Computed values

1. Ru(0001) with one hcp-bound O atom per four top-layer Ru atoms (2×2 periodicity), intact adsorbed SiH3(NEt2), coverage 0.99 × 10¹⁴ cm⁻²: r²SCAN on r²SCAN+rVV10 geometries (remark: at best metastable, as a reacted form is lower) work function with the adsorbate present 4.32 eV
2. GeO₂ with an amorphous structure, one NH3 molecule, at one cell's bottleneck, in a ring of 11 Ge and 11 O atoms, centred 1.67 Å from the nearest atom of the undisturbed glass, closest contact H to O 2.16 Å, at the transition state: r²SCAN+rVV10 (remark: a learned potential made the glass; a lower path may be missing) highest harmonic frequency from the guest-only partial Hessian 3550 cm⁻¹, 2nd highest harmonic eigenfrequency of the guest with the glass immobilised 3540 cm⁻¹, guest harm. vib. freq. (3rd highest, glass fixed) 3440 cm⁻¹, ω_harm of the guest (4th highest mode, fixed host) 1640 cm⁻¹, ω_harm of the guest (5th highest mode, fixed host) 1630 cm⁻¹, ω_harm of the guest (6th highest mode, fixed host) 1190 cm⁻¹
3. bare β-Si₃N₄ (0001) surface, N atom (bonded to 2 C and Hf, and to Si of the surface; one of 3 alike) of intact adsorbed Hf(NEtMe)4, coverage 0.67 × 10¹⁴ cm⁻²: HSE06 ΔSCF on r²SCAN+rVV10 geometries (remark: its lab check passed, but had no case like this; the surface is metastable, as it has a lower form; partly dissociated, with a bond stretched by over 18%) N 1s core ionization energy (relative to the vacuum level of the surface with no adsorbate, calibrated using one experimental peak) 404.60 eV, XPS chemical shift of N 1s from the substrate component 1.94 eV
4. Br-terminated Si(100)-(2×1) (one Br per dimer atom), C atom (in C2H6Al; bonded to 3 H and Al; one of 2 alike) of reacted AlMe3 (split into C2H6AlBr (with Br from the slab, with no bond to the surface) and CH3 (on Si)), coverage 0.85 × 10¹⁴ cm⁻²: r²SCAN on r²SCAN+rVV10 geometries (remark: other products may be lower) Bader atomic charge q(C) in the electronic ground state -0.74 e, Bader atomic charge q(C) in the core-hole final state, hole charge counted -1.40 e, screening electrons gained by the adsorbate with the core hole (Bader count, which overstates charge transfer) 0.15
5. elementary step SiH₃N(CH₃)₂(ads) → SiH₂N(CH₃)₂(ads) + H(ads) on N(CH₃)₂-precovered (3.8 nm⁻²) δ-Ni₂Si(100) with Ni termination, indexed in the b < a < c setting, surface cell area 1.05 nm²: harmonic transition-state theory on r²SCAN+rVV10//rev-vdW-DF2 (remark: the same calculation in rev-vdW-DF2 missed its lab check on clean surfaces' barriers; the surface itself rearranges; the layer rearranges into a higher form than its reference, and a lower one may exist; may be too fast, as any rise to the separated fragments isn't counted) log10 k_f(200 °C) in s⁻¹ 11.9, log10 k_f(300 °C) in s⁻¹ 12.2, log10 k_f(400 °C) in s⁻¹ 12.3, log10 of the reactive sticking coefficient at 300 °C, neglecting site blocking by the layer 0.0
6. F-decorated V_O near the interface between amorphous Al₂O₃ and the (2̄01) face of β-Ga₂O₃, 5.0 Å from interface 1 on the amorphous Al₂O₃ side: r2SCAN (remark: one site in one model; shallow levels aren't counted) stable charge across the gap of β-Ga2O3 1 e
7. I-adsorbed Au(100) (θ = 11.9 I/nm², initially adsorbate-free surface), reaction I(g) → I(surface), 1.34 nm² surface cell: RPBE//r²SCAN+rVV10 (remark: r2SCAN+rVV10 missed its lab check; a lower structure may exist; a rebuilt layer, which a real surface needn't reach) mean differential reaction energy over the range from zero to this coverage -1.32 eV
8. initially clean InP(110) after adsorption of 0.7 O atoms per nm², reaction 1/2 O2(g) → O(surface), 1.47 nm² surface cell: r²SCAN+rVV10 (remark: this method missed its lab check on metals; this coverage is unstable against its neighbours, or a lower structure was missed) mean differential reaction energy over the range from zero to this coverage -1.71 eV
9. non-crystalline In-Zn oxide of metal composition In:Zn = 1:5, Zn atom (neighbours O at 1.90, 1.90 and 1.91 Å; nearest metal Zn at 2.74 Å; 2.08 Å from the defect) at an O vacancy (charge +2; the missing O was bonded to 4 Zn; nearest metals Zn at 2.0 Å, Zn at 2.1 Å, Zn at 2.3 Å, Zn at 2.5 Å and Zn at 3.3 Å): LAK on r²SCAN geometries (remark: such values missed their lab check; a learned potential made the glass; includes a lasting rearrangement of the glass) ⁶⁷Zn quadrupolar coupling constant C_Q 53.0 MHz, electric-field-gradient (EFG) asymmetry η 0.06
10. Si₄O₅N₂ with an amorphous structure, reaction Si-O + HBr → Si-Br + H-O of one molecule with one Si-O bond, at one Si–O–Si bridge of 94° chosen for a low-energy transition state and product, scissile bond 1.64 Å, 3 O and 1 N around the attacked Si, 2 Si around the leaving O: rev-vdW-DF2 on r²SCAN+rVV10 geometries (remark: the same calculation in r2SCAN+rVV10 missed its lab check on reaction energies; a learned potential made the glass) E(product) − E(empty glass) − E(free molecule) -0.43 eV
11. bare β-Ga₂O₃ (010) surface, Ge atom (in GeH3; bonded to 3 H, and to O of the surface) of reacted GeH4 (split into GeH3 (on O) and H (on Ga)), coverage 0.73 × 10¹⁴ cm⁻²: HSE06 ΔSCF on r²SCAN+rVV10 geometries (remark: its lab check passed, but had no case like this; the surface is metastable, as it has a lower form; a 3p hole stands in for the 3d one; other products may be lower) Ge 3d5/2 core ionization energy (relative to the vacuum level of the surface with no adsorbate, calibrated using one experimental peak) 37.05 eV
12. wurtzite aluminum nitride, potassium-on-aluminum substitution, spin-polarized, total moment 0 μB at charge state 0 and 1 μB at charge state -1: r2SCAN (remark: the spin is unsure; may be a broken-symmetry spin state; such energies were too low in their lab check) vertical emission energy for radiative electron capture at charge state 0 3.19 eV, vertical optical transition energy for electron ionization at q = -1 4.27 eV, vertical emission energy for radiative hole capture at charge state -1 0.63 eV, E_opt (vertical), hole photoionization to the valence band from charge 0 1.72 eV